Calculated properties

DFT (LDA) predicts that Hf2Pt2InSb [Fdd2] has a calculated maximum gap around the Fermi energy of 0.877 eV and a calculated E_gap (HOMO-LUMO) of 0.877 eV.
HISS gives ScAgGa [Immm] a density of states N(E) averaged over approximately E_F ± 0.2 eV of 0.380 states/eV per atom.
DFT-PBEsol gives silver aluminium diselenide (AgAlSe2) [R-3m] a ΔE_f of -0.50 eV atom⁻¹.
DFT (LDA) predicts that Ge3N4 [P31c] has a calculated maximum gap around the Fermi energy of 2.427 eV and a calculated E_gap (HOMO-LUMO) of 2.427 eV.
rVV10 gives BiSb2Te4 [R-3m] a lowest Γ-point phonon frequency excluding acoustic modes (imaginary reported as negative) of 37.04 cm⁻¹.
DFT-r2SCAN predicts that CaYS2 [C2/m] has a Debye temperature from elastic constants of 446.8 K.
DFT-r2SCAN gives a (100)-oriented surface of Ba4AsBr5 [Immm] (9.7 Å film) a surface formation energy of 0.43 J/m^2.
DFT (LDA) predicts that CrPt [P4/mmm] (remark: doubtful) has an atomic volume of 12.9 A^3/atom.
HSE06+D3(BJ) predicts that FeNiTe [P-3m1] has a density of states N(E) averaged over approximately E_F ± 0.2 eV of 0.323 states/eV per atom, an electron spin polarization in an energy window around E_F of -21.77 % and a highest spin magnetic moment among all atomic sites of 3.192 Bohr magnetons.
DFT-HSE06 predicts that the (010) surface of WTi2VC4 [C2/m] (7.5 Å film) has a density of states N(E) averaged over approximately E_F ± 0.2 eV of 0.277 states/eV per atom.
DFT-r2SCAN gives a (100)-oriented surface of Sc2Te [C2/m] (15.0 Å film) a calculated bandgap of 0.00 eV.
rev-vdW-DF2 predicts that a (110)-oriented surface of Nb4VIr5 [P4/mmm] (6.0 Å film) has a calculated bandgap of 0.00 eV.
HSE12 gives a sheet of HBiSe2O6 [Cmc21] (2 layers) a calculated smallest direct gap of 4.786 eV.
PBEsol+D3(BJ) gives a sheet of AsP3 a calculated maximum gap around the Fermi energy of 1.674 eV and a calculated E_gap (HOMO-LUMO) of 1.674 eV.
HSE12s predicts that the (100) surface of YPt2Cu2 [I4/mmm] (7.5 Å film) (remark: doubtful: it includes the strain energy of another functional's geometry) has a surface formation energy of 1.45 J/m^2.
DFT-PBEsol gives a (110)-oriented surface of Cr3Rh7 [C2/m] (14.4 Å film) (remark: not the ground state) a net magnetization of 0.47 μB/atom.